We ran r2SCAN+rVV10 on the band of the Si-O stretch of OH bonded to Ga and Si (one mode per cell) at the reacting site before the step Ga-O-H* + HfCl4 → Ga-O-HfCl3* + HCl (earlier: GaMe3 binds at O-H and loses Me as CH4, then H2O replaces the grafted group's Me with OH, releasing CH4 (twice)) on hydroxylated α-cristobalite SiO2(101) (single silanols, 4.9 OH/nm²) (cell area 1.6 nm²) and found that its average length of the stretching bonds is 1.683 angstrom, its Cartesian harmonic force constant k coupling the two atoms along their bond is 18.3 eV/Å² and its assigned motion's contribution to the vibrational band is 80 %.